First-principles data

PBE0-D3(BJ)//ωB97X-D3(BJ) run on the gas-phase reaction Hf(N(CH3)2)3Cp + C6H5OH → Hf(OC6H5)(N(CH3)2)2Cp + HN(CH3)2, second reactant: a molecular model of a phenolic hydroxyl; surface modeled: an oxidised carbon mask, or a resist (remark: not checked against measurements) finished: reaction enthalpy at 298 K = -82.2 kJ/mol
CCSD(T)//ωB97X-D3(BJ) run on reaction of AlH(CH₃)₂ with Si₂H₆ to form AlH(SiH₃)(CH₃) and SiH₃CH₃ in the gas phase (remark: not checked against measurements) finished: reaction enthalpy at 298 K = 0.9 kJ/mol
CCSD(T)//PBE0-D3(BJ) run on gas-phase reaction Al(iPr-amd)(CH3)2 → Al(iPr-amd)(CH3) + CH3, iPr-amd: N,N'-diisopropylacetamidinate (remark: not checked against measurements) finished: reaction enthalpy at 298 K = 356.0 kJ/mol
ωB97M(2)//PBE0-D3(BJ) run on gas-phase reaction Y(hfac)3 + H2O → Y(OH)(hfac)2 + Hhfac, hfac: hexafluoroacetylacetonato (remark: not checked against measurements) finished: reaction enthalpy at 298 K = 108.9 kJ/mol